{"formula": "glassy As24Ge40Se36", "xc": "r2SCAN with HSE06's shift", "remark": "a learned potential made the glass", "refractive index at 1550 nm": 3.672}